DFT results

r2SCAN meta-GGA run on MoSc6As2 [P-62m] finished: ρλ along the worst axis = 109 ×10⁻¹⁶ Ω m²
r2SCAN meta-GGA run on ScCuCaTeSe2 [Cmcm] finished: occupied Te 5p band centre relative to the VBM = -3.10 eV, selenium 4p occupation number per atom = 5.0, occupied Se 4p band centre relative to the VBM = -3.41 eV
r2SCAN meta-GGA run on Pd2Y6S [P2_1/c] finished: DOS(E_F) = 0.86 per eV per atom
HSE06+SOC run on T′-PdLa2O4 finished: valence band effective density of states N_v at 300 K = 1.1e+21 per cm³
r2SCAN meta-GGA run on SrZnSi2 [Cmcm] finished: average interband dielectric loss factor ε″ over the 800–2500 nm band = 19
r²SCAN+rVV10 run on KS3 [P2_1/c] finished: conduction-band effective mass = 1.60 m0
r²SCAN+rVV10 shifted to the HSE06 gap run on AcCeRb2Te4 [P2/m] finished: RI (λ = 589 nm, ⊥ ab plane) = 2.25, refractive index along the b axis at 589 nm = 2.39, index of refraction along a at a wavelength of 589 nm = 2.39
r2SCAN meta-GGA run on Sc4HfIr5 [P4/mmm] finished: NN Sc–Ir separation = 2.76 Å, NN Hf–Ir separation = 2.79 Å
r2SCAN meta-GGA run on Sr2SnO4 (distrontium stannate) [Pbam] finished: hole effective mass along a = 2.4 m0, hole effective mass along [001] = 6.7 m0, b-axis hole mass m_h,b = 17 m0
HSE06 hybrid DFT run on Ba2HCl3 [Ibam] finished: calculated energy gap = 5.2 eV
r2SCAN meta-GGA run on Al2Cu4MnMg [P4/mmm] finished: atomic volume = 13 Å³ per atom
r²SCAN+rVV10 run on C15H13N3O3 [P-1] finished: ⟨V_Bader⟩(C) = 10.1 Å³, ⟨V_Bader⟩(H) = 6.3 Å³, ⟨V_Bader⟩(O) = 15.5 Å³, ⟨V_Bader⟩(N) = 10.5 Å³
r2SCAN meta-GGA run on YAu2Sn2 [P21/m] finished: Im ε_inter at ħω = 0.5 eV = 81, Im ε_inter at ħω = 0.75 eV = 54, Im ε_inter at ħω = 1 eV = 41, Im ε_inter at ħω = 1.25 eV = 32, Im ε_inter at ħω = 1.5 eV = 29, Im ε_inter at ħω = 2 eV = 23
r²SCAN+U run on MgVSiO5 [P1] finished: modulus of elasticity in shear = 73.2 GPa, Young's modulus of elasticity = 185 GPa, Poisson's coefficient ν = 0.26, density ρ = 3.69 g/cm³, hydrostatic bulk modulus = 117 GPa, universal elastic anisotropy index = 0.98
r²SCAN+rVV10 shifted to the HSE06 gap run on Au2TlRbS2 [Amm2] finished: calculated absorption onset relative to the band gap = 0.19 eV, photon energy hν at the 10 per micron onset of direct absorption = 3.21 eV, direct-transition absorption coefficient α(589 nm) = 1.1 per μm, theoretical maximum power conversion efficiency of a 0.5 μm thick solar cell from direct absorption = 19.1 %
r²SCAN+U+rVV10 run on C20H28CoNa2O26 [P-1] finished: calculated lowest direct bandgap = 2.02 eV
r²SCAN+rVV10 run on C4H7AgN2O3 [C2221] finished: bulk elastic modulus = 32 GPa
r2SCAN meta-GGA run on PtRhMnHf [I-4m2] finished: platinum 5d occupation number per atom = 8.9, occupied Pt 5d band center relative to the Fermi level = -4.29 eV
r²SCAN+rVV10 run on NOClF4 [I4cm] finished: rate of change of the band gap with pressure = 87.1 meV/GPa, calculated hydrostatic deformation potential of the gap (dE_g/dlnV) = -2.04 eV, calculated slope of the minimum direct gap vs. ln(V/V_0) = -2.04 eV, hydrostatic bulk modulus = 23.5 GPa
r²SCAN+rVV10 run on SrLaTeSe [R3m] finished: E_f = -2.1 eV per atom
r²SCAN+U+rVV10 run on Cs3TlV2Cl9 [C2/m] finished: ⟨V_Bader⟩(Cs) = 37.6 Å³, ⟨V_Bader⟩(Tl) = 27.5 Å³, ⟨V_Bader⟩(V) = 10.4 Å³, ⟨V_Bader⟩(Cl) = 30.1 Å³
r2SCAN meta-GGA run on Cd2Lu [P6/mmm] finished: average Lu Bader charge = 1.42 e, average Cd Bader charge = -0.71 e
r²SCAN+rVV10 run on C6H14CuN2O5 [C2/c] finished: ⟨V_Bader⟩(N) = 12.3 Å³, ⟨V_Bader⟩(H) = 4.8 Å³, ⟨V_Bader⟩(Cu) = 10.2 Å³, ⟨V_Bader⟩(C) = 7.2 Å³, ⟨V_Bader⟩(O) = 16.3 Å³
r2SCAN meta-GGA run on Ni7Sc3B2 [R-3m] finished: spectral width of the indefinite-permittivity range = 0.00 eV, average interband dielectric loss factor ε″ over the 800–2500 nm band = 42